{"compound": "PbCaTeBr2", "space_group": "P2/m", "method": "DFT (LDA)", "remark": "doubtful: it includes the strain energy of another functional's geometry", "E_mix (ref. Pb2TeBr2 and Ca2TeBr2, both R-3m) [meV per atom]": -3.059}
{"compound": "Mg2NiPd", "space_group": "Fm-3m", "system": "on the lattice of Mg2NiCu", "method": "PET-OMat-S (machine-learned potential)", "remark": "without LO-TO splitting", "top zone-centre optical mode [cm-1]": 310}
{"compound": "Y4PNS2", "space_group": "P2/m", "method": "PET-OMat-S (machine-learned potential)", "G_VRH [GPa]": 63.90, "Hill-averaged Young's modulus [GPa]": 157.2, "Poisson's ratio from the Hill-averaged bulk and shear moduli": 0.230, "longitudinal sound speed in the polycrystalline material [km/s]": 6.141, "speed of sound (shear waves, polycrystal) [km/s]": 3.638, "Debye temperature (elastic) [K]": 442.1}
{"compound": "MoTa2VC3", "space_group": "R3m", "method": "hybrid DFT (HSE06)", "V/N [Å³/atom]": 11.3}
{"compound": "FeGa2S4 (iron thiogallate)", "space_group": "P-3m1", "method": "DFT (PBEsol)", "calculated energy band gap [eV]": 0.57}
{"compound": "LiBaOH", "space_group": "P4/nmm", "method": "hybrid DFT (HSE06)", "calculated energy band gap [eV]": 3.32}
{"compound": "Pb4SSe2Te", "space_group": "R3m", "system": "at 2 GPa", "method": "DD-r2SCANH", "calculated energy band gap [eV]": 0.81}
{"compound": "ordered Sc0.8Ga0.2N", "space_group": "C2/m", "method": "DFT (PBEsol)", "V/N [Å³/atom]": 10.8}
{"compound": "CuRu", "space_group": "P4/nmm", "method": "PET-OMAD-S (machine-learned potential)", "V/N [Å³/atom]": 12.5}
{"compound": "In4NPAs2", "space_group": "R3m", "method": "HISS", "electronic density of states near the Fermi level (within about 0.2 eV) [states/eV per atom]": 0.039}
{"compound": "ordered Sn0.5Ge0.5S0.5Te0.5", "space_group": "R3m", "system": "(0001) biaxial strain, ε = +2.4%", "method": "DFT (r2SCAN)", "V/N [Å³/atom]": 27.3}
{"compound": "Hf3SSe2Te3", "space_group": "P3m1", "method": "HSE06+D3(BJ)", "formation energy from the elements [eV/atom]": -1.30}